Computed values

crystal & space group & case & theory & lattice constant a [Å] & lattice constant b [Å] & lattice constant c [Å] & mean distance from the doped site to its 10 nearest neighbours [Å] & change in volume per atom [%] \\
\hline
Pt$_{4}$SiGe$_{3}$ & Pm & silver replacing platinum (Ag$_{Pt}$) (site 3 of 4), dopant: Ag, 25% & r²SCAN & 5.861 & 3.692 & 6.179 & 2.796 & 3.733 \\